Computed values

β-tin (I41/amd), -2% biaxial strain parallel to (001) | PBEsol | density of states within about 0.2 eV of the Fermi level 0.446 states/eV per atom | mean Fermi velocity 12.98 10⁵ m/s | energy relative to the unstrained cell 9.167 meV/atom | mean in-plane stress, positive in tension -2.924 GPa
monoclinic BaCoMnF7 (barium cobalt manganese fluoride) (C2) | PBE+U | lattice constant a 10.87 Å | lattice constant b 9.971 Å | lattice constant c 5.814 Å | β of the conventional cell 117.7 °